Simulation summary

Task: estimate the r²SCAN+rVV10 result for wurtzite Al0.67Sc0.33N with Hf on 8.33% of the cation sites and C on 8.33% of the anion sites (stress-free, one quasi-random Al28Sc16Hf4C4N44 cell).
Answer: mean Born effective charge of Al (perpendicular to c) 2.68 e, mean Born effective charge of Al (along c) 2.72 e, mean Born effective charge of Sc (perpendicular to c) 3.04 e, mean Born effective charge of Sc (along c) 3.46 e, mean Born effective charge of Hf (perpendicular to c) 3.38 e and mean Born effective charge of Hf (along c) 4.30 e